Simulation summary

Crystal & Symmetry & Theory & Shear modulus [GPa] & Young's modulus [GPa] & Poisson ratio & Density [g/cm³] & Hydrostatic bulk modulus [GPa] & Universal anisotropy index \\
\hline
IrPtSn$_2$ & Pmma, no. 51 & r2SCAN & 55.7 & 149 & 0.34 & 13.1 & 156 & 1.5 \\
SrCa$_2$Rh & Pnma, no. 62 & r2SCAN & 12.8 & 33.4 & 0.31 & 3.56 & 27.0 & 1.2 \\